Y2HgGe2 (P4/mbm) by r2SCAN → ΔH_f -0.8 eV atom⁻¹
P2O3 (Fdd2) by HSE06 → ΔH_f -1.6 eV atom⁻¹; vs experimental value: P4O6 (P21/m): formation enthalpy = -1640.1 kJ/mol (298 K)
BiLiO2 (Pmn21, #31) by r2SCAN → ΔH_f -1.6 eV atom⁻¹
Pa3NaO8 (C2/m, #12) by optB86b-vdW → ΔH_f -3.6 eV atom⁻¹
LuSBr (Pmmn, #59) by r2SCAN+rVV10 → ΔH_f -2.2 eV atom⁻¹
AgSeS (P2/m) by r2SCAN → ΔH_f -0.1 eV atom⁻¹
Mg3Pd4Ga (Im-3m) by PBEsol → ΔH_f -0.7 eV atom⁻¹
NaLaMgWO6 (R3) by r2SCAN → ΔH_f -2.9 eV atom⁻¹
SnIrLi2 (F-43m, #216) by PBEsol → ΔH_f -0.4 eV atom⁻¹
BaCu2Sb2 (I4/mmm) by r2SCAN → ΔH_f -0.5 eV atom⁻¹
LiSbSiO5 (Cc, #9) by r2SCAN → ΔH_f -2.3 eV atom⁻¹
ordered Hg0.5Zn0.5As2 (F222, #22) by r2SCAN+rVV10 → ΔH_f 0.0 eV atom⁻¹
Mg2P2Se6 (R-3, #148) by r2SCAN → ΔH_f -0.7 eV atom⁻¹
Ga2CuAgO4 (R-3m, #166) by r2SCAN → ΔH_f -1.5 eV atom⁻¹
ordered Na0.5Li0.5Hg (Cmcm, #63) by r2SCAN → ΔH_f -0.3 eV atom⁻¹
Dion–Jacobson Nb2BiRbO7 by HSE06 → ΔH_f -2.3 eV atom⁻¹
RhNbSi (Pnma, #62) by r2SCAN → ΔH_f -0.9 eV atom⁻¹
CaMg2Bi2 (P63/mmc) by r2SCAN+rVV10 → ΔH_f -0.6 eV atom⁻¹
ScSiTe (P-6m2, #187) by r2SCAN+rVV10 → ΔH_f -0.7 eV atom⁻¹
Ni2Na2KN2 (Immm, #71) by r2SCAN+rVV10 → ΔH_f -0.2 eV atom⁻¹
Bi4Ba3I2 (I4/mmm, #139) by r2SCAN+rVV10 → ΔH_f -1.2 eV atom⁻¹
Ra2CuHg (R3m) by r2SCAN → ΔH_f -0.2 eV atom⁻¹
Ru2BaH7 (Cmmm, #65) by r2SCAN → ΔH_f -0.2 eV atom⁻¹
Cd3Se2Br2 (Pmc21, #26) by r2SCAN+D4 → ΔH_f -0.8 eV atom⁻¹